According to r²SCAN, LaRhB (lanthanum rhodium boride) (space group Pnma, #62) has a net moment of 0.00 μB/atom.
According to the RPA on formation and cohesion (on r2SCAN's orbitals), SrY2SnTe2 (space group P-3m1) has a cohesive energy by the RPA of 4.47 eV per atom.
According to r2SCAN+rVV10, MgAu2S2 (magnesium gold sulfide) (space group Pna2_1, #33) has a net moment of 0.00 μB/atom.
At the G0W0 with the Bethe-Salpeter equation (from r2SCAN) level, β-tellurium dioxide shows an energy of the lowest direct exciton by G0W0 and the Bethe-Salpeter equation of 3.61 eV.
According to r2SCAN+U, Cu2Au2TiO4 (copper gold titanium oxide) (space group P4_2/n, #86) has a volume of 18.1 Å³/atom.
At the r²SCAN level, BaNi2C2 (barium nickel carbide) (space group Cmmm, #65) shows a volume of 17.1 Å³/atom.
At the r²SCAN level, Au2ZnGa3 intermetallic (space group P4/nmm, #129) shows an energy of formation of -0.20 eV/atom.
At the r²SCAN level, BaRu2O5 (barium ruthenium oxide) (space group P-3m1, #164) shows an energy of formation of -1.69 eV/atom.